## TiRaS3 [P6_3/mmc, no. 194]
G0W0@HSE06 with spin-orbit coupling results
E_inv (G0W0, negative for inverted bands): 0.55 eV
G₀W₀ margin of the topological class: 0.55 eV